DFT results

Within SevenNet-0 (machine-learned potential), Ba8SiGe3O16 (space group Pm) is found to have a highest zone-center phonon frequency of the computed cell of 851.9 1/cm and a mixing energy relative to Ba2SiO4 and Ba2GeO4 in the Pnma structure of 2.018 meV/atom.
Within hybrid DFT (HSE06), Cd2SeS (space group P3m1) is found to have a highest zone-center phonon frequency of the computed cell of 268.3 1/cm.
Within DFT (r2SCAN), PbGe3O8 (space group R-3) is found to have a highest zone-center phonon frequency of the computed cell of 764.9 1/cm.
Within hybrid DFT (HSE06), cesium vanadium nitride (CsVN2) (space group Fd-3m) is found to have a highest zone-center phonon frequency of the computed cell of 1072 1/cm.
Within DFT (r2SCAN), barium cadmium nitride (BaCd2N2) (space group P-3m1) is found to have a highest zone-center phonon frequency of the computed cell of 443.6 1/cm.
SnGe6C (space group Cm) was studied in DFT (PBEsol), where its highest zone-center phonon frequency of the computed cell equals 620.4 1/cm.
Within SevenNet-l3i5 (machine-learned potential), indium bismuth sulfide (InBiS2) (space group C2/m) (P = 8 GPa) is found to have a highest zone-center phonon frequency of the computed cell of 347.4 1/cm.
La2SeSO6Cl2 (space group Pm) was studied in r²SCAN+D3(BJ)-ATM, where its highest zone-center phonon frequency of the computed cell equals 1005 1/cm and its mixing energy relative to LaSeO3Cl and LaSO3Cl in the P21/m structure equals 0.803 meV/atom.
LaAsO4 (space group I4_1/amd) was studied in MACE-MPA-0+D3(BJ) (machine-learned potential), where its highest zone-center phonon frequency of the computed cell equals 831.9 1/cm.
titanium gallium nitride (Ti3GaN) (space group Pm-3m) was studied in PET-OMAD-S (machine-learned potential), where its highest zone-center phonon frequency of the computed cell equals 676.6 1/cm.
Within r²SCAN+D4, RbNa2H3 (space group Immm) is found to have a highest zone-center phonon frequency of the computed cell of 936.5 1/cm.
Y4SeO3F4 (space group I4mm) was studied in SevenNet-0 (machine-learned potential), where its highest zone-center phonon frequency of the computed cell equals 467.9 1/cm.
lithium zinc chloride (Li2ZnCl4) (space group P-42m) was studied in r²SCAN+D3(BJ), where its highest zone-center phonon frequency of the computed cell equals 383.1 1/cm.
Within DFT (PBEsol), Sr2Ca4TeSeS4 (space group C2) is found to have a highest zone-center phonon frequency of the computed cell of 244.9 1/cm, a mixing energy relative to Sr2Ca4TeSe5 and Sr2Ca4TeS5 in the C2 structure of 3.608 meV/atom and a hole effective mass (harmonic mean over directions) of 0.447 m0.
In the lab, NiO (Fm-3m) shows an ordered moment of 1.77 μB (for Ni). NiO (space group Fm-3m) was studied in r²SCAN+rVV10 (remark: not the ground state), where its highest zone-center phonon frequency of the computed cell equals 442.3 1/cm and its max. atomic spin moment m_s equals 1.698 Bohr magnetons.
AuCuGa2TeSe3 (space group Cm) was studied in DFT (r2SCAN), where its highest zone-center phonon frequency of the computed cell equals 245.6 1/cm and its mixing energy relative to AuCuGa2Te4 and AuCuGa2Se4 in the I-42m structure equals 10.45 meV/atom.
RbLi5O6 (space group Imm2) was studied in MACE-MPA-0 (machine-learned potential), where its highest zone-center phonon frequency of the computed cell equals 877.2 1/cm.
wurtzite CdO (space group P6_3mc) was studied in DFT (PBEsol), where its highest zone-center phonon frequency of the computed cell equals 463.5 1/cm.
cesium sodium aluminum hydride (Cs2NaAlH6) (space group Fm-3m) was studied in DFT (r2SCAN), where its highest zone-center phonon frequency of the computed cell equals 1435 1/cm.
Within DFT (r2SCAN), Y4Se3STe2 (space group C2) is found to have a highest zone-center phonon frequency of the computed cell of 265.4 1/cm and a mixing energy relative to Y2Se2Te and Y2S2Te in the Immm structure of 4.114 meV/atom.
Within hybrid DFT (HSE06), bismuth antimonide (Bi7Sb) (space group R3m) is found to have a highest zone-center phonon frequency of the computed cell of 131.8 1/cm and a ΔH_mix from the R-3m end members Bi and Sb of 0.921 meV/atom.
aluminum telluride (Al2Te5) (space group I4/m) was studied in DFT (PBEsol), where its highest zone-center phonon frequency of the computed cell equals 335.6 1/cm.
magnesium cadmium telluride (MgCdTe2) (space group Cm) was studied in DFT (PBEsol), where its highest zone-center phonon frequency of the computed cell equals 257.0 1/cm.
A15 Mo3Al (space group Pm-3n) was studied in DFT (PBEsol), where its highest zone-center phonon frequency of the computed cell equals 353.0 1/cm, its ν_VRH equals 0.270, its v_L (polycrystal) equals 6.875 km s⁻¹, its transverse sound velocity v_t of the polycrystalline aggregate equals 3.857 km s⁻¹ and its elastic Debye temperature θ_D equals 519.2 K.
Within PET-OMat-S (machine-learned potential), HgSe (space group P42/mnm) is found to have a highest zone-center phonon frequency of the computed cell of 164.3 1/cm.
Within DFT (PBEsol), BaCa3P4As4 (space group Cm) is found to have a highest zone-center phonon frequency of the computed cell of 383.7 1/cm and a mixing energy relative to BaPAs and CaPAs in the P21/m structure of 29.96 meV/atom.
Within PET-OMat-S (machine-learned potential), ScCo2Cd intermetallic (space group C2/m) is found to have a highest zone-center phonon frequency of the computed cell of 245.2 1/cm.
Ba4SeS3I4 (space group C2) was studied in hybrid DFT (HSE06), where its highest zone-center phonon frequency of the computed cell equals 501.9 1/cm and its mixing energy relative to BaSI and BaSeI in the C2/m structure equals 4.585 meV/atom.
AgBS2 (space group I-42d) was studied in DFT (r2SCAN), where its highest zone-center phonon frequency of the computed cell equals 646.7 1/cm.
Within hybrid DFT (HSE06), Ga4Ge2TeSe (space group I-4) is found to have a highest zone-center phonon frequency of the computed cell of 294.9 1/cm and a mixing energy relative to Ga2GeTe and Ga2GeSe in the I-42d structure of 8.660 meV/atom.
CaSe3 (space group Cmcm) was studied in DFT (r2SCAN), where its highest zone-center phonon frequency of the computed cell equals 279.8 1/cm.
calcium telluride (CaTe) (space group F-43m) was studied in DFT (PBEsol), where its highest zone-center phonon frequency of the computed cell equals 200.6 1/cm.